DD-RSH-CAM gives sodium incorporated on the hafnium sublattice (Na_Hf) in hafnium dioxide (Pca21) (remark: a charge may not be stable) a (1+/0) defect level above the top of the valence band of 1.61 eV, a (1+/0) defect level below the bottom of the conduction band of 5.49 eV, a (0/1-) defect level above the top of the valence band of 1.83 eV and a (0/1-) defect level below the bottom of the conduction band of 5.27 eV.

HSE06 gives Ga on Zn's site next to interstitial O in InGaZnO4 (P2/m) (with its cations ordered, in its lowest form at each charge) (remark: the pair may not be bound; not checked against measurements) a (1+/1-) defect level above the top of the valence band of 2.11 eV, a d(ET − EV)/dp, +1/-1 level of -12 meV/GPa and a ∂(E_CBM − ε(+1/-1))/∂P of 35 meV/GPa.

r2SCAN+rVV10 on r2SCAN geometries gives an excess Co atom in non-crystalline HfSiO4 (energetically preferred site of each cell, arithmetic mean over cells) (remark: not checked against measurements; a learned potential made the glass) a (3+/2+) defect level above the top of the valence band of 0.26 eV, a (2+/1+) defect level above the top of the valence band of 2.56 eV and a (1+/1-) defect level above the top of the valence band of 3.66 eV.

HSE06 predicts that fluorine incorporated on the sulfur sublattice (F_S) in 1T-hafnium disulphide (remark: a less sure level; may be too deep; this method missed its lab check) has a (1+/0) defect level above the top of the valence band of 1.76 eV and a (1+/0) defect level below the bottom of the conduction band of 0.07 eV.